compound, space group, method, result
AgBa23O48TcW7, "I4mm, #107", r2SCANh, calculated least direct gap 1.41 eV; calculated band gap with spin-orbit coupling 1.38 eV; density 6.67 g/cm³; energy above competing phases 40 meV/atom
Br12IrSc7, "R-3, #148", DFT-HSE06, calculated least direct gap 0.52 eV
Bi2MgTe4, "C2/m, #12", r2SCANh, calculated least direct gap 1.74 eV; density 6.58 g/cm³; energy above competing phases 26 meV/atom
TiTa(PO4)3, R-3, DFT-HSE06, calculated least direct gap 4.79 eV
OSe3Te, "P1, #1", DFT-HSE06, calculated least direct gap 2.11 eV; calculated band gap with spin-orbit coupling 1.71 eV
B3F12Y, "R3c, #161", DFT-r2SCAN, calculated least direct gap 8.98 eV
Al4BeCuLi3MgS8Se2, "P1, #1", DFT-HSE06, calculated least direct gap 4.11 eV; calculated band gap with spin-orbit coupling 4.10 eV
GeHf2S4Se, "P21/m, #11", DFT-HSE06, calculated least direct gap 1.15 eV; calculated band gap with spin-orbit coupling 1.04 eV
CaGeOSe2, "P212121, #19", DFT-HSE06, calculated least direct gap 3.38 eV
AcAgO3, "Pnma, #62", DFT-r2SCAN, calculated least direct gap 0.59 eV
Tl8TiO6, R-3, DFT-HSE06, calculated least direct gap 1.77 eV
CdMg2O3, "P-3m1, #164", DFT-HSE06, calculated least direct gap 3.83 eV; calculated band gap with spin-orbit coupling 3.65 eV
Ba2CeLaN6Ti2, "P21, #4", DFT-HSE06, calculated least direct gap 2.01 eV; calculated band gap with spin-orbit coupling 1.95 eV
ordered KGa0.5Al0.5Te2, "I-42m, #121", r2SCAN+rVV10, calculated least direct gap 1.55 eV
B3C3LiMg, "R-3c, #167", DFT-HSE06, calculated least direct gap 1.37 eV
B2Ba2N4Sr, "Fd-3m, #227", DFT-HSE06, calculated least direct gap 3.06 eV; calculated band gap with spin-orbit coupling 3.04 eV
Sr2ZnWO6 (strontium zinc tungstate), "P21/c, #14", DFT-HSE06, calculated least direct gap 4.79 eV
La4O9Y2, "C2/m, #12", DFT-HSE06, calculated least direct gap 5.19 eV
GaAsSe, Pnma, DFT-HSE06, calculated least direct gap 2.04 eV; calculated band gap with spin-orbit coupling 2.01 eV
Cu4Hf7S16, R-3m, r2SCAN+rVV10, calculated least direct gap 0.59 eV
BaAc2O4, Cmcm, DFT-r2SCAN, calculated least direct gap 3.14 eV
CeAl2N3, Cmc21, DFT-HSE06, calculated least direct gap 2.19 eV; calculated band gap with spin-orbit coupling 2.12 eV
In15IrO24, "C2, #5", DFT-HSE06, calculated least direct gap 0.68 eV; density 7.39 g/cm³; energy above competing phases 28 meV/atom
Ba2I2Pd, "P-3m1, #164", DFT-HSE06, calculated least direct gap 1.74 eV; calculated band gap with spin-orbit coupling 1.72 eV